1. rhombohedral InNbO<sub>3</sub> (R-3): vdW-DF-cx magnetic moment per atom 0.00 Bohr magnetons per atom
2. BePo (P63mc): hybrid DFT (HSE06) magnetic moment per atom 0.00 Bohr magnetons per atom
3. orthorhombic BrHfISe (Pnma): r²SCAN+rVV10 magnetic moment per atom 0.00 Bohr magnetons per atom
4. tetragonal MgPd<sub>2</sub>Sn (P4/mmm): DFT (r2SCAN) magnetic moment per atom 0.00 Bohr magnetons per atom